First-principles data

W2NbS3Te2Se (Cm) / HSE06+D3(BJ) (remark: doubtful: it includes the strain energy of another functional's geometry) / formation energy per atom: -0.7 eV/atom
Sn6AgCu (R-3) / DFT (r2SCAN) / density of states within about 0.2 eV of the Fermi energy: 0.427 states/eV per atom
Nb3CrAl2B2 (P3m1) / TPSS / formation energy per atom: -0.3 eV/atom
LiKRbSb (P-6m2) / revTPSS (remark: doubtful: it includes the strain energy of another functional's geometry) / formation energy per atom: -0.5 eV/atom
NbAs2 (C2/m), relaxed from C2 / DFT (r2SCAN) / Voigt–Reuss–Hill shear modulus: 97.14 GPa / Young's modulus (Voigt–Reuss–Hill average): 235.1 GPa / energy difference ΔE with respect to the C2/m phase: 0.00 meV/atom / Poisson's ratio from the Hill-averaged bulk and shear moduli: 0.210 / longitudinal sound velocity vl (polycrystalline): 5.985 km s⁻¹ / aggregate shear-wave velocity VS: 3.626 km s⁻¹
Co6MoTi (P-6m2), external pressure of 8 GPa / LAK / density of states within about 0.2 eV of the Fermi energy: 0.696 states/eV per atom
CrMnP2 (P63/mmc), fixed MnWP2 cell / DFT (PBEsol) / density of states within about 0.2 eV of the Fermi energy: 0.692 states/eV per atom / near-EF spin polarization: -12.78 % / Voigt–Reuss–Hill shear modulus: 86.94 GPa / Young's modulus (Voigt–Reuss–Hill average): 204.1 GPa / elastic stiffness c11: 181.3 GPa / elastic stiffness c12: 43.61 GPa
MoGeO4 (P-421m) / PBEsol+DMFT / largest paramagnetic-state d-shell local moment at long times: 1.666 μB / max. instantaneous d moment: 2.138 μB
K4HF3 (Pm-3m) / MN12-L / electron band mass: 1.41 m_e
Al4NiCoRu2 (P4mm) / DFT (r2SCAN) / bulk modulus: 200 GPa
SrCaSn4O10 (P1) / MACE-MPA-0 (machine-learned potential) / Voigt–Reuss–Hill shear modulus: 47.67 GPa / Young's modulus (Voigt–Reuss–Hill average): 125.9 GPa / Poisson's ratio from the Hill-averaged bulk and shear moduli: 0.321 / longitudinal sound velocity vl (polycrystalline): 5.651 km s⁻¹ / aggregate shear-wave velocity VS: 2.902 km s⁻¹ / Debye temperature ΘD from the average sound velocity: 401.7 K
SnIr7 (Fm-3m), +0.8% strain applied along the [110] axis / PET-MAD-S 1.6 (machine-learned potential) / energy difference ΔE with respect to the unstrained lattice: 1.217 meV/atom / uniaxial stress σ (positive in tension): 3.238 GPa
InLuS3 (Cmc21) / PET-OMAD-S+D3(BJ) (machine-learned potential) / bulk modulus: 36 GPa
Sn4Ta2Sc (I4/mmm) / r2SCAN+D3(BJ)-ATM / density of states within about 0.2 eV of the Fermi energy: 0.680 states/eV per atom
Ni4Ru5Nb3 (Pmmm), -3% equibiaxial strain in (100), other strain components zero / DFT (r2SCAN) / mean nearest-neighbor separation: 2.572 Å / shortest bond length from Nb to its first coordination sphere: 2.554 Å / longest center-to-vertex distance in the Nb coordination polyhedron: 2.657 Å
Sn6Ge7Pb3 (Pm), external pressure of 1 GPa / hybrid DFT (HSE06) / calculated band gap Eg: 0.0 eV
C9H11NO3 (P1) / rVV10 / longest center-to-vertex distance in the N coordination polyhedron: 1.029 Å
IrNi6Cu (P4/mmm) / r2SCAN+rVV10 (remark: doubtful: it includes the strain energy of another functional's geometry) / formation energy per atom: 0.0 eV/atom
Sc6C (P-31m) / DFT (PBEsol) / bulk modulus: 60 GPa
InRh2U2 (P4/mbm) / DFT (PBEsol) / density of states within about 0.2 eV of the Fermi energy: 2.308 states/eV per atom / near-EF spin polarization: 51.22 % / largest single-site spin moment (m_max): 1.218 μB
AgAuEr (I4mm) / HISS / density of states within about 0.2 eV of the Fermi energy: 0.284 states/eV per atom / near-EF spin polarization: -0.70 % / largest single-site spin moment (m_max): 3.018 μB
AgLiSc2Te4 (Ima2) / DFT (r2SCAN) / calculated lowest direct bandgap: 0.684 eV
C2H12In2N2 (P21/c) / HSE06+D3(BJ) / calculated band gap Eg: 5.2 eV
CuGdSTe (R-3m), +0.5% strain applied along the [0001] axis / DFT (PBEsol) (remark: doubtful) / electron band mass: 7.32 m_e
Hf2Ge (I4/mcm), +1% strain applied along the [001] axis / DFT (PBEsol) (remark: doubtful) / density of states within about 0.2 eV of the Fermi energy: 0.407 states/eV per atom
Hf5C4N (Immm) / hybrid DFT (HSE06) / cell volume per atom: 12 A^3/atom
FeCs2BrF6 (I4/mmm), magnetic moments reversed on every other (101) plane / DFT (PBEsol) (remark: doubtful: the cells may differ in a second way, such as a distortion that only some of them made, so their differences needn't come from the stated change) / cell volume per atom: 20 A^3/atom
Al4CO4 (Cmc21) / GW (G₀W₀@r2SCAN) / calculated lowest direct bandgap: 6.221 eV / median optical transition energy: 11.71 eV
BiSeBr (P63mc) / vdW-DF3-opt2 / bulk modulus: 24 GPa
TaMn2P2 (I4/mmm) / PBEsol+DMFT / largest paramagnetic-state d-shell local moment at long times: 0.270 μB / max. instantaneous d moment: 1.815 μB / quasiparticle mass renormalization: 1.257
Pd2TiZrSi2 (P-4m2) / N12 / Debye temperature ΘD from the average sound velocity: 389.7 K
In6GaAlN8 (P3m1) / DFT (r2SCAN) / calculated band gap Eg: 0.7 eV